First-principles data

PBEsol predicts that Hf1 Mn2 O6 [P-31m, no. 162] (remark: not the ground state; doubtful) has a conduction-band effective mass of 2.73 m₀. r2SCAN predicts that Cu2 La1 Lu1 O2 S2 [P4mm, no. 99] has a conduction-band effective mass of 0.35 m₀. HISS predicts that ordered PbSe0.8Te0.2 [R-3m, no. 166] (remark: doubtful) has a conduction-band effective mass of 0.15 m₀. r2SCAN predicts that ordered Mg0.25Zn0.75S0.25Te0.75 [R3m, no. 160] has a conduction-band effective mass of 0.16 m₀. AK13 gives ordered Ge0.375Si0.625C [P3m1, no. 156] a conduction-band effective mass of 0.43 m₀. LDA predicts that I2 Rb1 Tl1 [R3m, no. 160] has a conduction-band effective mass of 0.32 m₀. r2SCAN predicts that CsAgF2 [R-3m] has a conduction-band effective mass of 0.96 m₀. r²SCAN+rVV10 predicts that Sr2CoZnO2Se2 [P3m1] (remark: not the ground state) has a conduction-band effective mass of 2.02 m₀. r2SCAN gives TlScTe2 [R3m] (remark: doubtful: the gap is so narrow that the bands may be inverted) a conduction-band effective mass of 0.49 m₀. r2SCAN predicts that Pt2 S5 Se1 Zr1 [Cm, no. 8] (remark: doubtful) has a conduction-band effective mass of 0.70 m₀. TASK predicts that Li1 Na1 O4 Te1 [I-4, no. 82] has a conduction-band effective mass of 1.00 m₀. r2SCAN gives Pb1 Se5 Sr4 [I4/m, no. 87] a conduction-band effective mass of 0.26 m₀. LDA gives Br1 H1 O1 Sr1 [P6_3mc, no. 186] a conduction-band effective mass of 0.34 m₀. r2SCAN gives Mg5 Sb4 Sr1 [P-3m1, no. 164] a conduction-band effective mass of 0.34 m₀. PBEsol gives Bi2 Ca1 Cd1 Cs2 [P-4m2, no. 115] (remark: doubtful: the gap is so narrow that the bands may be inverted) a conduction-band effective mass of 0.07 m₀. r²SCAN+rVV10 gives Cs1 I4 K2 Tl1 [P2/m, no. 10] a conduction-band effective mass of 0.56 m₀. r2SCAN predicts that CdMnTe2 [Pmm2] (remark: not the ground state; doubtful) has a conduction-band effective mass of 2.06 m₀. vdW-DF3-opt2 predicts that Br4 Hg1 Pb2 [C2/m, no. 12] has a conduction-band effective mass of 0.21 m₀. r2SCAN gives Ga1 N6 Sc2 Y3 [P3m1, no. 156] a conduction-band effective mass of 0.30 m₀. rVV10 gives Al4 Br4 S2 Se1 Te1 [P1, no. 1] a conduction-band effective mass of 0.42 m₀. r²SCAN+D3(BJ)-ATM gives ordered CdSiP1.5Sb0.5 [C2, no. 5] a conduction-band effective mass of 0.23 m₀. vdW-DF-C09 gives Al1 O3 Y1 [P2_1/m, no. 11] a conduction-band effective mass of 0.46 m₀. HSE06 predicts that Cd3 Mg3 S2 Se4 [P-3m1, no. 164] has a conduction-band effective mass of 0.28 m₀. optB88-vdW predicts that Li1 Ta1 Te2 [P6_3/mmc, no. 194] has a conduction-band effective mass of 0.47 m₀. PBEsol gives Ge1 Hf1 N4 Pb2 [Cm, no. 8] a conduction-band effective mass of 0.52 m₀. PBEsol gives elpasolite Cs2AgBiBr6 a conduction-band effective mass of 0.28 m₀. r²SCAN+rVV10 gives Cl1 H6 I1 O2 [R3m, no. 160] a conduction-band effective mass of 0.36 m₀. HSE06 predicts that ordered BaAl0.5Ga1.5O4 [P1, no. 1] has a conduction-band effective mass of 0.40 m₀. MS0 gives In1 N3 W1 [P2_1/m, no. 11] a conduction-band effective mass of 0.88 m₀. MVS predicts that F2 Lu1 S2 Sc1 [Imma, no. 74] has a conduction-band effective mass of 0.48 m₀. PBEsol gives Bi1 Mo1 N3 [Pmc2_1, no. 26] (remark: doubtful) a conduction-band effective mass of 1.00 m₀. rVV10 gives HfZrBr8 [P2] (remark: doubtful) a conduction-band effective mass of 4.67 m₀.